Computed values

According to r2SCAN on r2SCAN+rVV10 geometries, a surface Ta atom (bonded to 2 H and 10 Ta, and to C of the adsorbate; 0.1 Å above the adsorbate-free surface's top heavy atom) beside reacted GaEt3 (split into C2H5Ga (on Ta), C2H5 (on Ta), C2H4 (on Ta) and H (on Ta)) on pristine tantalum (110) substrate (coverage = 0.81/nm2) (remark: other products may be lower) has a Bader charge of Ta (ground state) of 0.46 e and a Bader charge of Ta (with the core hole, counting its charge) of -0.26 e.

According to r²SCAN, a Ta atom (bonded to 5 N at 2.08 to 2.75 Å and 1 Cl at 2.48 Å; bonded to the added Cl; in the electrode's outer plane) at Cl on O's site (2.2 Å into the monoclinic HfO2(001) from the electrode's outer plane) in a stack of monoclinic HfO2(001) film with TaN(001) top and bottom electrodes (remark: one small model of the interface; the stack has a lower, rebuilt form) has a Bader charge of Ta (ground state) of 1.96 e.